Simulation summary

Within DFT (r2SCAN), Sr4Pb4S4TeSe3 (R3m) is found to have a harmonic average of the effective mass of holes over crystal directions of 0.414 m_0 and a formation energy referenced to the R3m phases of SrPbSSe and SrPbSTe of 9.739 meV atom⁻¹.

FrAuI2Cl (I4/mmm) was studied in DFT (PBEsol), where its harmonic average of the effective mass of holes over crystal directions equals 0.158 m_0.